Calculated properties

When a free-standing slab model of the anatase (I41/amd) TiO2 (100) surface containing 8 cation layers (clean surface) is calculated with PBEsol on r²SCAN+rVV10 geometries (remark: not checked against measurements; these methods wrongly put other TiO2 phases below rutile), the energy difference ΔE relative to the bulk tetragonal rutile (P42/mnm) phase is 130.9 meV per cation and the bulk energy difference ΔE (parent crystal minus P42/mnm rutile) is -63.4 meV per cation.